Calculated properties

crystal	space group	system	method	remark	result
amorphous multicomponent oxide with In, Ga and Zn cations in a mole ratio of 2:3:1	-	In atom (bonded to 6 O; 3.48 Å from the defect) at interstitial H (charge -1; as a hydroxyl; nearest metals Ga at 2.6 Å, Ga at 2.6 Å, Ga at 2.8 Å, Ga at 3.4 Å and Zn at 3.4 Å)	r2SCAN	such values missed their lab check, which had only other elements; a learned potential made the glass; it may ionize in a larger cell; metals trap two of the electrons, and in HSE06 such forms are almost never as stable as charge +1	quadrupole coupling C_Q of ¹¹⁵In 206 MHz; field-gradient asymmetry η 0.10
Ti3SiC2	P63/mmc	interstitial Mg	PBEsol on r²SCAN geometries	not checked against measurements; a lower, disordered structure isn't counted; it pushes an atom of Si off its site	solution energy (against bulk Mg) 2.59 eV
gas-phase dissociative ionization e⁻ + Hf(NMe2)3 → Hf(NMe2)2 + NMe2⁺ (rearranged) + 2 e⁻	-	-	PBE0-D3(BJ)//ωB97X-D3(BJ)	not checked against measurements	thermochemical threshold energy at 0 K 9.64 eV
gaseous CoCl3	-	name: cobalt trichloride	G0W0@ωB97X-D3(BJ)//ωB97X-D3(BJ)	not checked against measurements	binding energy of occupied level 1 (counted from the highest, with levels of like energy grouped) 11.5 eV; binding energy of occupied level 2 (counted from the highest, with levels of like energy grouped) 11.7 eV; binding energy of occupied level 3 (counted from the highest, with levels of like energy grouped) 12.3 eV; binding energy of occupied level 4 (counted from the highest, with levels of like energy grouped) 12.3 eV; binding energy of occupied level 5 (counted from the highest, with levels of like energy grouped) 12.4 eV; binding energy of occupied level 6 (counted from the highest, with levels of like energy grouped) 12.5 eV
gaseous AlCl3(NMe3)	-	name: trichloro(trimethylamine)aluminium	binary-encounter-Bethe (BEB) theory on G0W0 levels//ωB97X-D3(BJ)	not checked against measurements	total electron-impact ionization cross section at 100 eV 22.8 Å²; total electron-impact ionization cross section at 200 eV 17.7 Å²; total electron-impact ionization cross section at 500 eV 10.2 Å²; total electron-impact ionization cross section at 1000 eV 6.12 Å²
HBr/m-WO3(001) at a coverage of 1.8 HBr per nm², starting from the clean surface	-	removal of one surface atom as WO2Br2(g), cell area 1.08 nm²	RPBE//r²SCAN+rVV10	not checked against measurements; an upper bound	removal energy (at the easiest site found, with any ligands taken from the surface) 1.17 eV
reduced-density amorphous InGaZnO4 (ρ = 5.53 g cm⁻³)	-	In atom (with a share of the trapped electrons; neighbours O at 2.18, 2.20, 2.29, 2.33 and 2.41 Å; nearest metal In at 3.11 Å; 1.89 Å from the defect) at an O vacancy with one H 2.6 Å away (charge -1; as H on metal; the missing O was bonded to 2 In and 1 Zn; the metals nearest to the vacant site are In at 1.5 Å, In at 1.9 Å, Zn at 3.3 Å, Zn at 3.4 Å and Zn at 3.5 Å)	r²SCAN ΔSCF	not checked against measurements; a learned potential made the glass; the structure isn't a minimum in HSE06; metals trap two of the electrons, and in HSE06 such forms are almost never as stable as charge +1; without the cell's charged background, about 0.2 eV higher per unit of positive charge	core-level In 3d binding-energy shift (relative to its element's mean in the defect-free film) 0.04 eV
amorphous multicomponent oxide with In, Ga and Zn cations in a mole ratio of 3:1:2	-	In atom (bonded to 6 O; 3.58 Å from the defect) at interstitial H (charge +1; as a hydroxyl; nearest metals Ga at 2.3 Å, In at 2.7 Å, In at 2.7 Å, In at 2.9 Å and In at 2.9 Å)	r2SCAN	such values missed their lab check, which had only other elements; a learned potential made the glass; includes a lasting rearrangement of the glass	quadrupole coupling C_Q of ¹¹⁵In -115 MHz; field-gradient asymmetry η 0.87
missing O atom with N added, near the boundary of amorphous ZrO2 on amorphous SiO2	-	0.3 Å from interface 1 on the amorphous ZrO2 side	HSE06	one site in one model	net spin moment (charge state +1) 0.00 μB; length of the N atom's shortest bond, to O (charge state +1) 1.526 Å; intrinsic atomic orbital (IAO) charge of the N atom (charge state +1) -0.67 e
W2C	P-31m, #162	Au_C, most favorable crystallographically distinct site, rich conditions limited only by the pure elements or spontaneous vacancies, no other intermetallics or compounds included	r2SCAN	not checked against measurements	solution energy (W-rich, Au from bulk Au) 5.92 eV; solution energy (C-rich, Au from bulk Au) 6.00 eV
bare InAs(110) surface	-	C atom (in C6H14N; bonded to H, N and 2 C; one of 2 alike) of the adsorbed product of the step SiH3(NiPr2) → SiH3* + NiPr2*, surface coverage 0.64 nm⁻²	r²SCAN+rVV10	the product may have lower forms	bond length C-H 1.10 Å; bond length C-N 1.46 Å; bond length C-C 1.53 Å; height above the adsorbate-free surface's top heavy atom 3.0 Å
a single Cr adatom at a B step (with a triangular microfacet) of Au(111)	-	-	r²SCAN+rVV10	-	distance to the nearest Au atom (at the step's foot) 2.62 Å; Bader charge (at the step's foot) 0.86 e; magnitude of its Hirshfeld spin moment (at the step's foot) 4.30 μB
the reaction CH2CH2I* → C2H4* + I* on Co(0001)	-	-	harmonic transition-state theory on optB88-vdW//rev-vdW-DF2	the same calculation in rev-vdW-DF2 missed its lab check on barriers; no saddle, as the path falls straight to the products; a reactant or product has no intact minimum	log10 of the backward rate constant in s⁻¹ (300 °C, per site at unit coverages) -7.3
SiC	P63mc, #186	Li interstitial at the (4,4) quadruple Shockley stacking fault on the (0001) plane, 4H polytype, Zhdanov stacking sequence running towards the silicon face, in the +1 charge state	r²SCAN (VASP)	not checked against measurements; uncertain by about 0.01 eV from the potential step across the fault	segregation energy (on the lowest site near the fault's middle, negative if bound, from the side of the polar fault on which the guest's energy is lower) 0.066 eV
the aqueous cleavage of the Si-H bond of Si(OH)3-H by NH2O⁻	-	3 further explicit waters, etchant at 1 mol/L, associative path	B3LYP-D4/C-PCM	this method missed its lab check	Gibbs energy rise at 25 °C (between the two points that set ωB97M-V's barrier) 93.6 kJ/mol
RuCp2 adsorbed on bare Nb(110)	-	coverage 0.81 per nm², intact	r²SCAN+rVV10	this method missed its lab check; partly dissociated, with a bond stretched by over 18%	adsorption energy (negative if bound) -3.36 eV